{"compound": "ordered Rb₀.₇₅Li₀.₂₅BeAs", "space_group": "Cm, monoclinic", "system": "temperature: 300", "method": "Boltzmann equation in PET-MAD, on a structure that the potential relaxed and DFT didn't", "off-diagonal fraction κOD/κL at 300 K (phonon Boltzmann transport, MLFF) [%]": 11, "relative weight of the four-phonon channel in the scattering of phonons that carry heat, from MLIP-based Boltzmann transport at 300 K [%]": 18, "MFP below which phonons contribute 50% of κ_lat at 300 K (ML potential, BTE) [nm]": 4.4}